Formula	Symmetry	Functional	Remark	Formation energy from the elements [eV/atom]
TiTaRu3Al3	Pmm2	SCAN	doubtful: it includes the strain energy of another functional's geometry	-0.51
LiBa2Fe2N3	C2/c	SCAN+rVV10	doubtful: it includes the strain energy of another functional's geometry	-0.73
NaAu3MnTe4	P-43m	HSE06	doubtful: it includes the strain energy of another functional's geometry	-0.27
ReSSe	P3m1	LDA	doubtful: it relaxed to a cell whose proportions differ from the given one's by over 8%	-0.30
In7P2AsSb4	R3m	r2SCAN	-	-0.25
Sc8AsP5S2	Immm	HSE06	-	-1.83
La4Ni6Rh2SiGe7	I-42m	r2SCAN	-	-0.77
BaYSi4	P6/mmm	LDA	doubtful: it includes the strain energy of another functional's geometry	-0.55
MgVF6	R-3	PBEsol	-	-3.12
TiCu5As	P4/mmm	HSE06	doubtful: it includes the strain energy of another functional's geometry	0.17
Pd6CuAu	P2/m	PET-OMat-S (machine-learned potential)	-	-0.05
Pd5AuIn4	Immm	PBEsol	-	-0.37
Al7As3P4	R3m	r2SCAN	-	-0.69
In2SnBr2I4	C2/m	r2SCAN	-	-0.70
Rb3Cl2Br	P-3m1	PET-OMAD-S+D3(BJ) (machine-learned potential)	-	-2.06
Ca2CoAlO6	C2/m	PBEsol	-	-2.33
TiGeO4	P-421m	r2SCAN	-	-2.57
CuIn3	P63/mmc	PET-MAD-S 1.6 (machine-learned potential)	-	0.16
MgCdS2	P3m1	rMS-RPBEl	-	-0.99
AuAlSe2	I-42d	HSE06	-	-0.61
Al4GaAs5	I-4	PET-OMat-S (machine-learned potential)	-	-0.45
Li8SnPbO8	Amm2	PBEsol	-	-1.80
TiNi5	F-43m	HSE06	-	-0.08
RbCdInCl6	P312	PBEsol	-	-1.37